Formula, Symmetry, System, Method, Result
Au5 Sn1, R32, "-4.5% uniaxial strain along [1-100], other dimensions held", DFT-LDA, D(E) averaged from about 0.2 eV below to about 0.2 eV above E_F 0.228 states/eV per atom; strain energy E_s 29.62 meV per atom; applied uniaxial stress (σ > 0 for tension) -13.37 GPa
Ge4 Li1 Sc1 Zn4, P4mm, on the lattice of LiLaZn4Ge4, DFT (PBE), D(E) averaged from about 0.2 eV below to about 0.2 eV above E_F 0.278 states/eV per atom